DFT results

HgZnTe2 (R3m), temperature: 300 by Boltzmann equation in PET-MAD, on a structure that the potential relaxed and DFT didn't => mean lattice thermal conductivity κL at 300 K (BTE, machine learning potential) 2.11 W/(m·K), κL along the highest-κL direction (BTE, MLIP, 300 K) 2.35 W/(m·K), lowest directional lattice thermal conductivity at 300 K from the Boltzmann transport equation with a machine-learning interatomic potential 1.62 W/(m·K), ratio of largest to smallest principal lattice thermal conductivity at 300 K from the phonon Boltzmann equation with a machine-learnt potential 1.45, Tr(κL)/3 of the isotope-pure crystal at 300 K from the phonon Boltzmann equation with an ML interatomic potential 2.13 W/(m·K), mean relative phonon linewidth at 300 K (BTE, machine-learning potential) 3.69 %
Ca2Tm5S8 (I4/mmm) by r2SCAN meta-GGA => minimum plasma energy over polarizations 4.16 eV, second-highest principal plasma energy divided by the highest 1, solar-weighted absorptance of a planar surface 51 %, visible light transmittance of a film 200 nm thick 15 %, plasmonic quality factor −ε1/ε2 at 555 nm 0.00, optical reflectance for 555 nm light 4 %
Pb2ScNbO6 (Pa-3) by r2SCAN meta-GGA => ΔHf -2.50 eV/atom
PtVO4 (Cmmm), temperature: 300 by HSE06 hybrid DFT => Γ_4ph/Γ_total of heat-carrying modes (300 K, BTE, HSE06) 4.4 %, mean free path above which phonons carry half of the heat at 300 K (Boltzmann transport, HSE06) 95.1 nm